Calculated properties

## BaMn2Pb2 (I4/mmm, tetragonal), in the unit cell of BaMn2Sn2
DFT (PBEsol) results
avg. NN distance rNN: 2.861 angstrom
mean distance between the lead site and the 5 closest atoms: 2.745 angstrom